First-principles data

Compound	Symmetry	lab value	Method	Shear modulus [GPa]	Young's modulus [GPa]
Li2BeGe	F-43m	-	r2SCAN+rVV10	61	138
H$_{2}$Mg$_{3}$O$_{9}$V$_{2}$	P$\bar{3}$m1	-	r2SCAN+U	33.2	85
AsCdP	P4$_{1}$22	-	r2SCAN	25	64
K₄Cu₃O₂(BO₃)	Pnma	-	r2SCAN+U	12	33
MgTe$_{2}$	Pnnm	-	r2SCAN	20	51
ordered GeTe$_{0.75}$S$_{0.25}$	C2/m	-	r2SCAN+rVV10	19	47
GeSbSc	P4/nmm	-	r2SCAN+rVV10	59	144
ordered K$_{1.5}$Na$_{1.5}$Ni$_{2}$O$_{4}$	P1	-	r2SCAN	22	55
AlN$_{3}$Nb$_{2}$Ti$_{3}$	P4/mmm	-	r2SCAN	119	299
Ag$_{7}$Br$_{7}$Cl$_{2}$O$_{2}$Y$_{2}$	I4/mmm	-	r2SCAN	14	38
AlCaSi$_{2}$Sr	Pnma	-	PBEsol	46	110
ordered Sn$_{0.5}$Ge$_{0.5}$S	P2$_{1}$/c	-	r2SCAN+rVV10	22	54
B2 CoGa	Pm$\bar{3}$m	-	r2SCAN	93	239
HfN	P6$_{3}$/mmc	HfN (fcc, Fm-3m): Young's modulus = 530 GPa; HfN (rock salt, Fm-3m): shear modulus = 174 GPa	r2SCAN	190	463
Ga2GeO5	C2/m	-	r2SCAN	66	171
Al$_{2}$AuPd	Fm$\bar{3}$m	-	r2SCAN	41	115
Cs$_{3}$MoNb$_{3}$Te$_{8}$	P6$_{3}$/mmc	-	r2SCAN+rVV10	27	66
Ni$_{4}$O$_{5}$Zn	R$\bar{3}$m	-	r2SCAN+U	97.9	254
Ba$_{3}$O$_{10}$Ru$_{2}$	Cm	-	r2SCAN	17	46
C$_{2}$HfN$_{2}$Nb$_{2}$Ta	I4/mmm	-	r2SCAN	188	470
VO	Cmcm	-	r2SCAN	106	269
BiSc$_{6}$Se$_{5}$	C2/m	-	r2SCAN	44	112
Ba$_{3}$O$_{8}$Ti$_{3}$	P$\bar{1}$	-	r2SCAN+U	83	206
rhombohedral FOSm	-	-	r2SCAN	66	172
GaLiNi	P$\bar{3}$m1	-	r2SCAN	50	127
AlO$_{4}$W	Pmn2$_{1}$	-	r2SCAN+U	76	192
β-Ge$_{2}$Mo	-	-	r2SCAN	151	353
LiCaBr3Cl2	Pnma	-	r2SCAN	7	18
Sr2AuTe	R-3m	-	r2SCAN+rVV10	17	43
NaC4	R-3m	-	r2SCAN+rVV10	53	128
Dy$_{3}$FO$_{4}$	R$\bar{3}$m	-	r2SCAN	60	159
PdTi$_{4}$	I4/mmm	-	r2SCAN	43	116